Calculated properties

When an O vacancy with added 2 H (charge 0; 2.2 Å into the amorphous Al2O3 from the interface; nearest its centre are H at 1.2 Å, Al at 1.7 Å and O at 1.8 Å) in a stack of amorphous Al2O3 on amorphous SiO2 is calculated with PBEsol on HSE06 geometries (remark: atoms' shifts narrowly missed their lab check; one small model of the interface), the initial-state O 1s XPS shift produced by the defect at a single atomic site 4.5 Å from its center is -0.07 eV.
When an O vacancy (charge +2; 6.8 Å into the amorphous In3GaZn2O8 from the interface; nearest its centre are O at 1.7 Å, Zn at 2.2 Å and Zn at 2.4 Å) in a stack of a-Al2O3 on a-In3GaZn2O8 is calculated with PBEsol on HSE06 geometries (remark: atoms' shifts narrowly missed their lab check; one small model of the interface; includes a wider rearrangement of the stack; an unsure alignment), the initial-state O 1s XPS shift produced by the defect at a single atomic site 1.7 Å from its center is -0.23 eV, the initial-state Zn 2p XPS shift produced by the defect at a single atomic site 2.2 Å from its center is 1.15 eV, the initial-state Zn 2p XPS shift produced by the defect at a single atomic site 2.4 Å from its center is 0.46 eV, the initial-state O 1s XPS shift produced by the defect at a single atomic site 2.5 Å from its center is 0.71 eV, the initial-state Zn 2p XPS shift produced by the defect at a single atomic site 2.7 Å from its center is 0.24 eV and the initial-state O 1s XPS shift produced by the defect at a single atomic site 3.0 Å from its center is -0.20 eV.